{"compound": "Si2 Ti1", "space_group": "Fddd", "system": "one H atom captured by the Ti monovacancy", "method": "RPBE on rescaled r2SCAN geometries", "remark": "not checked against measurements", "log₁₀(N_vac/N_host) for a trapped H fraction of 0.5 at T = 100 °C": -4.4, "log₁₀(N_vac/N_host) for a trapped H fraction of 0.5 at T = 400 °C": -2.6, "log₁₀(N_vac/N_host) for a trapped H fraction of 0.5 at T = 800 °C": -1.8}
{"compound": "Cu", "space_group": "Fm-3m", "system": "H trapped at a vacancy", "method": "r²SCAN", "remark": "not checked against measurements", "log₁₀(N_vac/N_host) for a trapped H fraction of 0.5 at T = 100 °C": -4.7, "log₁₀(N_vac/N_host) for a trapped H fraction of 0.5 at T = 400 °C": -2.9, "log₁₀(N_vac/N_host) for a trapped H fraction of 0.5 at T = 800 °C": -2.1}
{"compound": "Al1 C1 V2", "space_group": "P63/mmc", "system": "one H atom captured by the Al monovacancy", "method": "r2SCAN+rVV10 on rescaled r2SCAN geometries", "remark": "not checked against measurements", "log₁₀(N_vac/N_host) for a trapped H fraction of 0.5 at T = 100 °C": -15.0, "log₁₀(N_vac/N_host) for a trapped H fraction of 0.5 at T = 400 °C": -8.5, "log₁₀(N_vac/N_host) for a trapped H fraction of 0.5 at T = 800 °C": -5.4}
{"compound": "Si2 Zr1", "space_group": "Cmcm", "system": "one H atom captured by the Si monovacancy, lowest in energy of the symmetry-distinct Si sites", "method": "PBEsol on rescaled r2SCAN geometries", "remark": "not checked against measurements", "log₁₀(N_vac/N_host) for a trapped H fraction of 0.5 at T = 100 °C": -14.8, "log₁₀(N_vac/N_host) for a trapped H fraction of 0.5 at T = 400 °C": -8.4, "log₁₀(N_vac/N_host) for a trapped H fraction of 0.5 at T = 800 °C": -5.4}
{"compound": "N1 Ta2", "space_group": "P-31m", "system": "one H atom captured by the N monovacancy, lowest in energy of the symmetry-distinct N sites", "method": "RPBE on rescaled r2SCAN geometries", "remark": "not checked against measurements", "log₁₀(N_vac/N_host) for a trapped H fraction of 0.5 at T = 100 °C": -9.0, "log₁₀(N_vac/N_host) for a trapped H fraction of 0.5 at T = 400 °C": -5.2, "log₁₀(N_vac/N_host) for a trapped H fraction of 0.5 at T = 800 °C": -3.4}
{"compound": "Ru", "space_group": "P63/mmc", "system": "H at a vacancy trap site", "method": "r2SCAN+rVV10 on rescaled r2SCAN geometries", "remark": "not checked against measurements", "log₁₀(N_vac/N_host) for a trapped H fraction of 0.5 at T = 100 °C": -7.4, "log₁₀(N_vac/N_host) for a trapped H fraction of 0.5 at T = 400 °C": -4.2, "log₁₀(N_vac/N_host) for a trapped H fraction of 0.5 at T = 800 °C": -2.8}
{"compound": "HfC", "space_group": "Fm-3m", "system": "H trapped at a vacancy of Hf", "method": "PBEsol on rescaled r2SCAN geometries", "remark": "not checked against measurements; the lone vacancy reconstructs, with host C displaced off the lattice sites", "log₁₀(N_vac/N_host) for a trapped H fraction of 0.5 at T = 100 °C": -27.5, "log₁₀(N_vac/N_host) for a trapped H fraction of 0.5 at T = 400 °C": -15.2, "log₁₀(N_vac/N_host) for a trapped H fraction of 0.5 at T = 800 °C": -9.5}
{"compound": "C1 Mo2", "space_group": "Pbcn", "system": "one H atom captured by the C monovacancy", "method": "r2SCAN+rVV10 on rescaled r2SCAN geometries", "remark": "not checked against measurements", "log₁₀(N_vac/N_host) for a trapped H fraction of 0.5 at T = 100 °C": -8.9, "log₁₀(N_vac/N_host) for a trapped H fraction of 0.5 at T = 400 °C": -5.0, "log₁₀(N_vac/N_host) for a trapped H fraction of 0.5 at T = 800 °C": -3.3}
{"compound": "Au", "space_group": "Fm-3m", "system": "H at a vacancy trap site", "method": "r²SCAN", "remark": "not checked against measurements", "log₁₀(N_vac/N_host) for a trapped H fraction of 0.5 at T = 100 °C": -4.8, "log₁₀(N_vac/N_host) for a trapped H fraction of 0.5 at T = 400 °C": -2.7, "log₁₀(N_vac/N_host) for a trapped H fraction of 0.5 at T = 800 °C": -1.6}
{"compound": "Al1 Ir1", "space_group": "Pm-3m", "system": "one H atom captured by the Al monovacancy", "method": "r²SCAN", "remark": "not checked against measurements; the real crystal is probably full of vacancies, unlike this ideal one", "log₁₀(N_vac/N_host) for a trapped H fraction of 0.5 at T = 100 °C": -14.8, "log₁₀(N_vac/N_host) for a trapped H fraction of 0.5 at T = 400 °C": -8.7, "log₁₀(N_vac/N_host) for a trapped H fraction of 0.5 at T = 800 °C": -5.8}
{"compound": "Ni1 Si1", "space_group": "Pnma", "system": "one H atom captured by the Ni monovacancy", "method": "r²SCAN", "remark": "not checked against measurements", "log₁₀(N_vac/N_host) for a trapped H fraction of 0.5 at T = 100 °C": -5.1, "log₁₀(N_vac/N_host) for a trapped H fraction of 0.5 at T = 400 °C": -3.1, "log₁₀(N_vac/N_host) for a trapped H fraction of 0.5 at T = 800 °C": -2.2}
{"compound": "Ir1 O2", "space_group": "P42/mnm", "system": "one H atom captured by the O monovacancy", "method": "PBEsol on rescaled r2SCAN geometries", "remark": "not checked against measurements", "log₁₀(N_vac/N_host) for a trapped H fraction of 0.5 at T = 100 °C": -12.7, "log₁₀(N_vac/N_host) for a trapped H fraction of 0.5 at T = 400 °C": -7.1, "log₁₀(N_vac/N_host) for a trapped H fraction of 0.5 at T = 800 °C": -4.6}
{"compound": "C1 Ti1", "space_group": "Fm-3m", "system": "one H atom captured by the C monovacancy", "method": "r²SCAN", "remark": "not checked against measurements", "log₁₀(N_vac/N_host) for a trapped H fraction of 0.5 at T = 100 °C": -27.7, "log₁₀(N_vac/N_host) for a trapped H fraction of 0.5 at T = 400 °C": -15.3, "log₁₀(N_vac/N_host) for a trapped H fraction of 0.5 at T = 800 °C": -9.6}
{"compound": "Al1 Os1", "space_group": "Pm-3m", "system": "one H atom captured by the Os monovacancy", "method": "RPBE on rescaled r2SCAN geometries", "remark": "not checked against measurements", "log₁₀(N_vac/N_host) for a trapped H fraction of 0.5 at T = 100 °C": -11.3, "log₁₀(N_vac/N_host) for a trapped H fraction of 0.5 at T = 400 °C": -6.4, "log₁₀(N_vac/N_host) for a trapped H fraction of 0.5 at T = 800 °C": -4.1}
{"compound": "RhAl", "space_group": "Pm-3m", "system": "H trapped at a vacancy of Al", "method": "r2SCAN+rVV10 on rescaled r2SCAN geometries", "remark": "not checked against measurements", "log₁₀(N_vac/N_host) for a trapped H fraction of 0.5 at T = 100 °C": -14.8, "log₁₀(N_vac/N_host) for a trapped H fraction of 0.5 at T = 400 °C": -8.6, "log₁₀(N_vac/N_host) for a trapped H fraction of 0.5 at T = 800 °C": -5.7}
{"compound": "Ti2AlC", "space_group": "P63/mmc", "system": "H trapped at a vacancy of C", "method": "r²SCAN", "remark": "not checked against measurements", "log₁₀(N_vac/N_host) for a trapped H fraction of 0.5 at T = 100 °C": -7.2, "log₁₀(N_vac/N_host) for a trapped H fraction of 0.5 at T = 400 °C": -4.2, "log₁₀(N_vac/N_host) for a trapped H fraction of 0.5 at T = 800 °C": -2.7}
{"compound": "Mo1 N1", "space_group": "Pnma", "system": "one H atom captured by the N monovacancy", "method": "r²SCAN", "remark": "not checked against measurements", "log₁₀(N_vac/N_host) for a trapped H fraction of 0.5 at T = 100 °C": -31.3, "log₁₀(N_vac/N_host) for a trapped H fraction of 0.5 at T = 400 °C": -17.5, "log₁₀(N_vac/N_host) for a trapped H fraction of 0.5 at T = 800 °C": -11.2}
{"compound": "ZrC", "space_group": "Fm-3m", "system": "H trapped at a vacancy of Zr", "method": "PBEsol on rescaled r2SCAN geometries", "remark": "not checked against measurements; the lone vacancy reconstructs, with host C displaced off the lattice sites", "log₁₀(N_vac/N_host) for a trapped H fraction of 0.5 at T = 100 °C": -24.0, "log₁₀(N_vac/N_host) for a trapped H fraction of 0.5 at T = 400 °C": -13.4, "log₁₀(N_vac/N_host) for a trapped H fraction of 0.5 at T = 800 °C": -8.5}
{"compound": "N1 Ta1", "space_group": "P-62m", "system": "one H atom captured by the N monovacancy", "method": "PBEsol on rescaled r2SCAN geometries", "remark": "not checked against measurements", "log₁₀(N_vac/N_host) for a trapped H fraction of 0.5 at T = 100 °C": -11.7, "log₁₀(N_vac/N_host) for a trapped H fraction of 0.5 at T = 400 °C": -6.9, "log₁₀(N_vac/N_host) for a trapped H fraction of 0.5 at T = 800 °C": -4.7}
{"compound": "V2N", "space_group": "P-31m", "system": "H trapped at a vacancy of N, the lowest of the inequivalent N sites", "method": "r2SCAN+rVV10 on rescaled r2SCAN geometries", "remark": "not checked against measurements", "log₁₀(N_vac/N_host) for a trapped H fraction of 0.5 at T = 100 °C": -9.0, "log₁₀(N_vac/N_host) for a trapped H fraction of 0.5 at T = 400 °C": -5.2, "log₁₀(N_vac/N_host) for a trapped H fraction of 0.5 at T = 800 °C": -3.4}
{"compound": "C1 N1 Ti2", "space_group": "I41/amd", "system": "one H atom captured by the N monovacancy", "method": "r²SCAN", "remark": "not checked against measurements", "log₁₀(N_vac/N_host) for a trapped H fraction of 0.5 at T = 100 °C": -31.5, "log₁₀(N_vac/N_host) for a trapped H fraction of 0.5 at T = 400 °C": -17.5, "log₁₀(N_vac/N_host) for a trapped H fraction of 0.5 at T = 800 °C": -11.1}
{"compound": "Ti2AlN", "space_group": "P63/mmc", "system": "H trapped at a vacancy of Al", "method": "PBEsol on rescaled r2SCAN geometries", "remark": "not checked against measurements", "log₁₀(N_vac/N_host) for a trapped H fraction of 0.5 at T = 100 °C": -15.1, "log₁₀(N_vac/N_host) for a trapped H fraction of 0.5 at T = 400 °C": -8.5, "log₁₀(N_vac/N_host) for a trapped H fraction of 0.5 at T = 800 °C": -5.4}
{"compound": "V", "space_group": "Im-3m", "system": "H at a vacancy trap site", "method": "RPBE on rescaled r2SCAN geometries", "remark": "not checked against measurements; run without spin, though r2SCAN would give the crystal moments", "log₁₀(N_vac/N_host) for a trapped H fraction of 0.5 at T = 100 °C": -5.4, "log₁₀(N_vac/N_host) for a trapped H fraction of 0.5 at T = 400 °C": -3.1, "log₁₀(N_vac/N_host) for a trapped H fraction of 0.5 at T = 800 °C": -2.0}
{"compound": "Ni3 Si1", "space_group": "Pm-3m", "system": "one H atom captured by the Ni monovacancy", "method": "r²SCAN", "remark": "not checked against measurements", "log₁₀(N_vac/N_host) for a trapped H fraction of 0.5 at T = 100 °C": -7.3, "log₁₀(N_vac/N_host) for a trapped H fraction of 0.5 at T = 400 °C": -4.5, "log₁₀(N_vac/N_host) for a trapped H fraction of 0.5 at T = 800 °C": -3.2}